Simulation summary

[SevenNet-l3i5 (machine-learned potential)] NaMnCl3 (R-3), -1.5% biaxial strain in the (11-20) plane: strain energy per atom = 1.521 meV/atom, direction-averaged in-plane stress σ_ip (positive for tension) = -0.691 GPa
[SevenNet-l3i5 (machine-learned potential)] Ta2GaC MAX phase (P63/mmc), +2.4% biaxial strain in the (0001) plane, other dimensions held: strain energy per atom = 18.42 meV/atom, direction-averaged in-plane stress σ_ip (positive for tension) = 8.131 GPa
[GFN1-xTB (tight binding)] B2PAs (P-4m2, No. 115), [100]–[001] shear strain: +3%: strain energy per atom = 5.463 meV/atom, shear stress σ_s = 4.656 GPa
[CHGNet 0.3.0 (machine-learned potential)] Ba-Sr-La-Ca compound Ba2SrLa3Ca6 (I4mm, No. 107), biaxial ε_∥ = +3%, (110) plane: strain energy per atom = 3.559 meV/atom, direction-averaged in-plane stress σ_ip (positive for tension) = 0.459 GPa
[DFT-LDA] hexagonal-diamond Ge, [0001]–[11-20] shear strain: +3%: strain energy per atom = 2.527 meV/atom, shear stress σ_s = 1.220 GPa
[MACE-MPA-0 (machine-learned potential)] L10 CoPt (P4/mmm), -2.4% uniaxial strain along [110]: strain energy per atom = 5.203 meV/atom, axial stress under uniaxial loading (tensile positive) = -5.062 GPa
[MEAM (force field)] L12 FePt3 (Pm-3m, No. 221), (001) plane strained biaxially by +1.6%, remaining dimensions unchanged (remark: not the ground state): strain energy per atom = 11.90 meV/atom, direction-averaged in-plane stress σ_ip (positive for tension) = 8.027 GPa
[Tersoff (force field)] Ge3Si (P-4m2), +3% uniaxial strain along [001]: strain energy per atom = 6.839 meV/atom, axial stress under uniaxial loading (tensile positive) = 3.349 GPa
[GGA-PBEsol] ordered Ga0.5Al0.5N (P3m1, No. 156), biaxial ε_∥ = -1.2%, (10-10) plane: strain energy per atom = 4.259 meV/atom, direction-averaged in-plane stress σ_ip (positive for tension) = -4.861 GPa
[HSE] ordered Sn0.2Ge0.8 (Imma, No. 74), biaxial ε_∥ = -1.2%, (100) plane: strain energy per atom = 3.371 meV/atom, direction-averaged in-plane stress σ_ip (positive for tension) = -1.824 GPa
[PET-OMat-S+D3(BJ) (machine-learned potential)] cadmium gallium bismuth telluride (CdGa4Bi4Te) (R3m, No. 160), (11-20) plane strained biaxially by +3%, remaining dimensions unchanged: strain energy per atom = 16.24 meV/atom, direction-averaged in-plane stress σ_ip (positive for tension) = 2.467 GPa
[r²SCAN] cesium bismuth oxide (Cs2Bi2O5) (P1, No. 1), -1.5% axial strain in the [100] direction: strain energy per atom = 1.238 meV/atom, axial stress under uniaxial loading (tensile positive) = -1.145 GPa
[r²SCAN] Ga2AlP3 (I-4m2), +2% biaxial strain in the (001) plane: strain energy per atom = 6.855 meV/atom, direction-averaged in-plane stress σ_ip (positive for tension) = 2.748 GPa
[DFT-LDA] delafossite CuAlO2 (R-3m), +2% biaxial strain in the (10-10) plane: strain energy per atom = 11.95 meV/atom, direction-averaged in-plane stress σ_ip (positive for tension) = 9.630 GPa
[HSE] Ag-Au-Sn compound AgAuSn8 (C222, No. 21), biaxial ε_∥ = -1%, (100) plane (remark: doubtful): strain energy per atom = 1.334 meV/atom
[rigid-ion Morse (force field)] ordered Zr0.75Ti0.25O2 (P-43m, No. 215), (001) plane strained biaxially by +1.6%, remaining dimensions unchanged: strain energy per atom = 10.57 meV/atom, direction-averaged in-plane stress σ_ip (positive for tension) = 9.136 GPa
[HSE] AlGaNP (P1), +2.25% uniaxial strain along [100], other dimensions held: strain energy per atom = 4.890 meV/atom, axial stress under uniaxial loading (tensile positive) = 4.467 GPa
[rev-vdW-DF2] Ag2HgGeTe4 (I-42m, No. 121), (100) plane strained biaxially by +1.5%, remaining dimensions unchanged: strain energy per atom = 3.746 meV/atom, direction-averaged in-plane stress σ_ip (positive for tension) = 1.148 GPa
[PET-MAD-S 1.6 (machine-learned potential)] Na3WO3F3 (R3, No. 146), -1.2% axial strain in the [0001] direction: strain energy per atom = 0.340 meV/atom, axial stress under uniaxial loading (tensile positive) = -0.716 GPa
[r²SCAN] rhombohedral LaAlO3, ε = +2.4% along [1-100], all other strain components zero: strain energy per atom = 7.123 meV/atom, axial stress under uniaxial loading (tensile positive) = 8.569 GPa
[PET-OMAD-S+D3(BJ) (machine-learned potential)] beryllium zinc sulfide (BeZn4S5) (I-4m2, No. 119), biaxial ε_∥ = +1.2%, (001) plane: strain energy per atom = 1.588 meV/atom, direction-averaged in-plane stress σ_ip (positive for tension) = 1.183 GPa
[r²SCAN] ordered BeS0.5Se0.5 (P-4m2, No. 115), ε = +1.6% along [110], all other strain components zero: strain energy per atom = 1.757 meV/atom, axial stress under uniaxial loading (tensile positive) = 2.334 GPa
[PBEsol+D3(BJ)] ordered Mg0.5Zn0.5O (P4/mmm, No. 123), +1% axial strain in the [110] direction: strain energy per atom = 0.873 meV/atom, axial stress under uniaxial loading (tensile positive) = 2.917 GPa
[DFT-LDA] SnGeSeTe (P21/m), +1% uniaxial strain along [010]: strain energy per atom = 0.493 meV/atom, axial stress under uniaxial loading (tensile positive) = 0.593 GPa